- molybdenum (Mo) (space group Im-3m, #229), Ti_Mo-B_i pair, supercell of 108 sites, pair distance 2.23 Å, 2 shared host neighbours, B with 5 neighbouring Mo: DFT (r2SCAN) excess relaxation volume of the pair over the two separated defects combined 0.3 Å³, greatest distance moved by a host atom 0.40 Å, Bader charge on Ti 1.27 e, closest Ti-Mo contact 2.76 Å, offset Δr(Ti) from the lattice site 0.01 Å, Bader charge on B -1.06 e
- copper (Cu) (space group Fm-3m, #225), Rh_Cu–F_Cu defect pair, 108 sites, pair separation 2.97 Å, site-to-site distance 2.53 Å, zero shared host neighbours: DFT (r2SCAN) excess relaxation volume of the pair over the two separated defects combined 0.2 Å³, greatest distance moved by a host atom 0.09 Å, Bader charge on Rh -0.38 e, closest Rh-Cu contact 2.55 Å, offset Δr(Rh) from the lattice site 0.04 Å, Bader charge on F -0.75 e